DFT results

- 1T-PtSe2 in P-3m1: r2SCAN+D3 theoretical band gap of the free-standing monolayer 1.58 eV
- TaVW in P4/nmm, no. 129, spin-orbit: if heavy: Eliashberg theory (on r2SCAN's linear response, with PBEsol's spin-orbit correction) superconducting critical temperature Tc (isotropic Migdal–Eliashberg, r2SCAN, with any spin–orbit coupling correction) 4.1 K, Tc (anisotropic Eliashberg, r2SCAN, any SOC correction included) 4.5 K, EPC constant λ (r2SCAN, SOC-corrected where applicable) 0.68, logarithmic moment ω_log of the Eliashberg spectral function at the r2SCAN level, after any spin-orbit correction 15.8 meV, γ (r2SCAN, with SOC correction if any) 12.35 mJ/(mol K²), clean-limit λL (r2SCAN, SOC-corrected where applicable) 42 nm
- strontium thioaluminate in Cccm, no. 66: HSE06 hybrid DFT theoretical band gap 4.99 eV
- pyrite-type MgSe₂ in Pa3̄, no. 205, temperature: 300: Boltzmann equation in PBEsol isotropic average of κph at T = 300 K from the Peierls-Boltzmann equation at the PBEsol level 5.61 W/(m·K), lowest directional κL at 300 K from the PBEsol phonon Boltzmann transport equation 5.61 W/(m·K), ratio of highest to lowest directional lattice thermal conductivity at 300 K from the Boltzmann transport equation with PBEsol 1.00, average fractional linewidth Γ/ω at T = 300 K from the phonon BTE with PBEsol force constants 1.20 %, interband tunnelling share of κ_lat at 300 K (Boltzmann equation, PBEsol functional) 2.27 %
- Cu₂MgSSe₃Si in Cm, no. 8: HSE06 hybrid DFT theoretical smallest direct gap 2.22 eV, theoretical SOC-corrected band gap 2.19 eV, density ρ 4.36 g cm⁻³, decomposition energy (negative if stable) 7 meV atom⁻¹
- CaSn2O4 in Imma: r2SCAN meta-GGA density ρ 5.27 g cm⁻³, decomposition energy (negative if stable) 119 meV atom⁻¹, atomization energy per atom 4.92 eV atom⁻¹
- germanium ditelluride in I4̄2d, no. 122: HSE06 hybrid DFT theoretical smallest direct gap 1.59 eV, theoretical SOC-corrected band gap 0.58 eV [experimental value: GeTe2 (phase not stated): optical gap 0.7 eV (film, crystallised by annealing at 200 C, 100 nm thick, Tauc plot)]
- zinc molybdate in P2/c, no. 13, gap: own, wavelength: 589, thickness: 500: r2SCAN meta-GGA theoretical energy of the absorption threshold above the fundamental gap 0.10 eV, theoretical EP at the smallest direct gap 0.47 eV, refractive index n (λ = 589 nm) 2.50, birefringence (λ = 589 nm) 0.236
- GeLiSc₄Te₄ in I4/m, no. 87: r2SCAN+rVV10 volume 24.6 Å³ per atom
- Mn₃Rb₂Te₄ in Ibam, no. 72: HSE06 hybrid DFT theoretical smallest direct gap 2.90 eV
- B₄ScTa in Immm, no. 71, (102) surface: r2SCAN meta-GGA electron work function 4.14 eV
- Dy3MgIn in Cmcm, (001) surface: r2SCAN meta-GGA surface energy σ 1.02 J/m2
- Pb₃SnTe₄ in P4/mmm, no. 123: r2SCAN+rVV10 volume 33.6 Å³ per atom
- Al₃C₃Zr in P6₃/mmc, no. 194: r2SCAN meta-GGA vF (rms) 7.67 10⁵ m/s, Drude plasma frequency for E ∥ a 5.15 eV, plasma frequency for light polarized along b 5.15 eV, plasma energy along the c direction 1.00 eV
- N₂OTi₂ in P1, no. 1: r2SCAN meta-GGA volume 10.5 Å³ per atom
- CLaMn in P4/nmm, no. 129: r2SCAN+rVV10 density ρ 6.54 g cm⁻³, decomposition energy (negative if stable) 52 meV atom⁻¹, atomization energy per atom 5.31 eV atom⁻¹, electronic density of states at the Fermi level N(EF) 0.65 per eV per atom
- Cl₃GeIn in R3c, no. 161: HSE06 hybrid DFT theoretical band gap 4.32 eV
- Li₂S₃Si in Cmc2₁, no. 36: r2SCAN meta-GGA theoretical band gap 3.47 eV
- HfN₂Zn in P3m1, no. 156: DD-r2SCANH with spin-orbit coupling difference between the lowest direct and fundamental band gaps (E_dir − Eg) in DD-r2SCANH 0.37 eV
- Ag₃GeO₄ in P4̄3n, no. 218: r2SCAN meta-GGA K0 103 GPa
- Y3N2 in R-3m: optB86b-vdW enthalpy of formation -1.51 eV atom⁻¹
- Cd₂MgTe₃ in Imm2, no. 44, temperature: 300: r2SCAN+rVV10 κL,c(300 K) from DFT (r2SCAN) + phonon BTE 4.31 W/(m·K)
- ZnMo2O7 in P21, (101) surface: r2SCAN meta-GGA surface energy σ 0.27 J/m2
- Li2ZrCl6 in P-31m: r2SCAN+rVV10 energy separation to the next conduction band at the CBM 0.14 eV, minimum VB1–VB2 splitting over states near the VBM 0.09 eV, smallest principal effective mass of holes 0.73 m_0, mh* along the heaviest direction 5.16 m_0, depth of the highest opposite-spin valence state below the valence band maximum 0.00 eV, separation ΔE between the top valence band and the next lower band at the hole band edge 0.19 eV